CsCl-type ThSb: theory against experiment

Bulk modulus. In the lab it is 99 GPa (8-coordinate, high-pressure phase). Calculations give 82 GPa with DFT-r2SCAN and 84.8 GPa with r2SCAN+rVV10.